Computed values

Within HSE06, Zn4LuY3P4O4 (Pm, monoclinic) (remark: doubtful: it includes the strain energy of another functional's geometry) is found to have an excess enthalpy over a mechanical mixture of R-3m LuZnPO and R-3m YZnPO of 0.229 meV atom⁻¹.